{"compound": "Ni2AuInBi", "space_group": "P3m1", "method": "DFT-PBEsol", "elastic constant C33 [GPa]": 157.0, "elastic constant C44 [GPa]": 43.27, "Voigt-Reuss-Hill Poisson ratio ν_VRH": 0.354, "aggregate compressional wave velocity VP [km s⁻¹]": 3.710, "S-wave velocity of the polycrystalline material [km s⁻¹]": 1.761, "θD^el [K]": 226.1}
{"compound": "InGaAlN₃", "space_group": "P3m1, trigonal", "method": "DFT-PBE", "elastic constant C33 [GPa]": 339.9, "elastic constant C44 [GPa]": 66.39, "Voigt-Reuss-Hill Poisson ratio ν_VRH": 0.277, "HV (empirical estimate) [GPa]": 12.28, "aggregate compressional wave velocity VP [km s⁻¹]": 6.922, "S-wave velocity of the polycrystalline material [km s⁻¹]": 3.845}
{"compound": "CsTlClI", "space_group": "P4mm, tetragonal", "method": "DFT-PBEsol", "elastic constant C33 [GPa]": 17.97, "elastic constant C44 [GPa]": 0.91, "Voigt-Reuss-Hill Poisson ratio ν_VRH": 0.345}
{"compound": "TaNSe", "space_group": "P4/nmm, tetragonal", "method": "DFT (r2SCAN)", "elastic constant C33 [GPa]": 228.8, "elastic constant C44 [GPa]": 59.78, "Voigt-Reuss-Hill Poisson ratio ν_VRH": 0.343, "aggregate compressional wave velocity VP [km s⁻¹]": 5.045, "S-wave velocity of the polycrystalline material [km s⁻¹]": 2.465, "θD^el [K]": 342.5}
{"compound": "Ta₂W₂CN₃", "space_group": "P3m1, trigonal", "method": "DFT-PBEsol", "elastic constant C33 [GPa]": 813.8, "elastic constant C44 [GPa]": 204.0}
{"compound": "Au5CuSn6", "space_group": "P-3m1", "method": "DFT-PBEsol", "elastic constant C33 [GPa]": 166.1, "elastic constant C44 [GPa]": 33.89, "Voigt-Reuss-Hill Poisson ratio ν_VRH": 0.372, "aggregate compressional wave velocity VP [km s⁻¹]": 3.333, "S-wave velocity of the polycrystalline material [km s⁻¹]": 1.503, "θD^el [K]": 180.7}
{"compound": "MgHg₃S₄", "space_group": "P3m1, trigonal", "method": "r2SCAN+D4", "elastic constant C33 [GPa]": 94.07, "elastic constant C44 [GPa]": 12.99, "highest Gamma-point phonon wavenumber of the calculated cell [cm⁻¹]": 352.6, "Voigt-Reuss-Hill Poisson ratio ν_VRH": 0.383, "aggregate compressional wave velocity VP [km s⁻¹]": 3.583, "S-wave velocity of the polycrystalline material [km s⁻¹]": 1.561}
{"compound": "MoGeSi", "space_group": "I4mm, tetragonal", "method": "DFT-PBEsol", "elastic constant C33 [GPa]": 425.2, "elastic constant C44 [GPa]": 175.8}
{"compound": "TiNbInC", "space_group": "P-6m2", "method": "DFT-PBE", "elastic constant C33 [GPa]": 251.6, "elastic constant C44 [GPa]": 97.12}
{"compound": "TiW3Al2C2", "space_group": "P3m1", "method": "DFT-PBEsol", "elastic constant C33 [GPa]": 345.4, "elastic constant C44 [GPa]": 151.7}
{"compound": "InAl₃O₆", "space_group": "R3, rhombohedral", "method": "DFT-PBE", "elastic constant C33 [GPa]": 341.2, "elastic constant C44 [GPa]": 94.42, "Voigt-Reuss-Hill Poisson ratio ν_VRH": 0.271, "aggregate compressional wave velocity VP [km s⁻¹]": 8.320, "S-wave velocity of the polycrystalline material [km s⁻¹]": 4.667, "θD^el [K]": 724.2}
{"compound": "In₃GaTeSe₃", "space_group": "P3m1, trigonal", "method": "PBE+D3(BJ)", "elastic constant C33 [GPa]": 35.32, "elastic constant C44 [GPa]": 10.31, "Voigt-Reuss-Hill Poisson ratio ν_VRH": 0.274}
{"compound": "Sr₂SnBiP₂", "space_group": "P4mm, tetragonal", "method": "DFT-PBE", "elastic constant C33 [GPa]": 93.06, "elastic constant C44 [GPa]": 14.51}
{"compound": "La₄BiSb", "space_group": "I4mm, tetragonal", "method": "DFT-PBE", "elastic constant C33 [GPa]": 100.7, "elastic constant C44 [GPa]": 23.48}
{"compound": "CdSn₂Cl₆", "space_group": "P-31m, trigonal", "method": "DFT (LDA)", "elastic constant C33 [GPa]": 50.62, "elastic constant C44 [GPa]": 19.30, "Voigt-Reuss-Hill Poisson ratio ν_VRH": 0.414, "aggregate compressional wave velocity VP [km s⁻¹]": 3.947, "S-wave velocity of the polycrystalline material [km s⁻¹]": 1.512, "θD^el [K]": 172.5}
{"compound": "AgCuSn", "space_group": "I4/mmm, tetragonal", "method": "DFT-PBEsol", "elastic constant C33 [GPa]": 164.1, "elastic constant C44 [GPa]": 9.85, "Voigt-Reuss-Hill Poisson ratio ν_VRH": 0.398, "aggregate compressional wave velocity VP [km s⁻¹]": 3.580, "S-wave velocity of the polycrystalline material [km s⁻¹]": 1.475, "θD^el [K]": 190.2}
{"compound": "Cd4Hg2S3Se3", "space_group": "P3m1", "method": "DFT-PBE", "elastic constant C33 [GPa]": 78.19, "elastic constant C44 [GPa]": 13.08, "Voigt-Reuss-Hill Poisson ratio ν_VRH": 0.357}
{"compound": "GaAlS₃", "space_group": "R3c, rhombohedral", "method": "r2SCAN+D4", "elastic constant C33 [GPa]": 186.7, "elastic constant C44 [GPa]": 38.09, "Voigt-Reuss-Hill Poisson ratio ν_VRH": 0.302, "aggregate compressional wave velocity VP [km s⁻¹]": 6.790, "S-wave velocity of the polycrystalline material [km s⁻¹]": 3.618, "θD^el [K]": 463.6}
{"compound": "KRb₂Au₃Sb₂", "space_group": "R-3m, rhombohedral", "method": "DFT-PBEsol", "elastic constant C33 [GPa]": 44.41, "elastic constant C44 [GPa]": 7.68, "highest Gamma-point phonon wavenumber of the calculated cell [cm⁻¹]": 189.5, "Rb₃Au₃Sb₂–K₃Au₃Sb₂ mixing energy (R-3m endmembers as reference) [meV/atom]": 16.32, "Voigt-Reuss-Hill Poisson ratio ν_VRH": 0.339, "aggregate compressional wave velocity VP [km s⁻¹]": 2.091}
{"compound": "TiNbRu4Al2", "space_group": "R-3m", "method": "DFT-PBE", "elastic constant C33 [GPa]": 357.3, "elastic constant C44 [GPa]": 102.7}
{"compound": "ScInAl₂O₆", "space_group": "R3, rhombohedral", "method": "DFT-PBEsol", "elastic constant C33 [GPa]": 330.0, "elastic constant C44 [GPa]": 94.15, "highest Gamma-point phonon wavenumber of the calculated cell [cm⁻¹]": 683.6, "Voigt-Reuss-Hill Poisson ratio ν_VRH": 0.295, "aggregate compressional wave velocity VP [km s⁻¹]": 8.169, "S-wave velocity of the polycrystalline material [km s⁻¹]": 4.407}
{"compound": "TaMoN2", "space_group": "P-3m1", "method": "DFT-PBE", "elastic constant C33 [GPa]": 763.1, "elastic constant C44 [GPa]": 251.3}
{"compound": "SnGeSeTe", "space_group": "R3m, rhombohedral", "method": "DFT-PBEsol", "elastic constant C33 [GPa]": 55.83, "elastic constant C44 [GPa]": 40.03, "Voigt-Reuss-Hill Poisson ratio ν_VRH": 0.227, "aggregate compressional wave velocity VP [km s⁻¹]": 3.669, "S-wave velocity of the polycrystalline material [km s⁻¹]": 2.180, "θD^el [K]": 241.4}
{"compound": "Al₂CS", "space_group": "P3m1, trigonal", "method": "DFT-PBE", "elastic constant C33 [GPa]": 140.5, "elastic constant C44 [GPa]": 39.16, "Voigt-Reuss-Hill Poisson ratio ν_VRH": 0.226, "aggregate compressional wave velocity VP [km s⁻¹]": 7.970, "S-wave velocity of the polycrystalline material [km s⁻¹]": 4.740, "θD^el [K]": 623.0}